First-principles data

| compound | symmetry | theory | result |
|---|---|---|---|
| Mn2SrF6 | C2/m, #12 | r²SCAN+U | E_f -3.3 eV per atom |
| Fe2GeN3 | Cmc21 | DFT (r2SCAN) | energy by which the lowest altermagnetic ordering is favored over its best non-AM competitor 14.6 meV per magnetic atom; avg. altermagnetic splitting ΔE_avg 0.019 eV; largest altermagnetic splitting between spin-up and spin-down bands 0.06 eV; spin polarisation of the current along its most favourable direction 10 % |